Simulation summary

## inward migration of C at the Al3Ta(110) surface with Al termination, 1.4 carbon atoms nm⁻², surface to subsurface (depth ≤ 2.15 Å), most stable site in each region
RPBE + harmonic transition-state theory on rescaled rev-vdW-DF2 geometries and vibrations results
remark: not checked against measurements
decimal logarithm of the rate constant k in reciprocal seconds at 200 °C: 0.5
decimal logarithm of the rate constant k in reciprocal seconds at 300 °C: 2.7
decimal logarithm of the rate constant k in reciprocal seconds at 400 °C: 4.2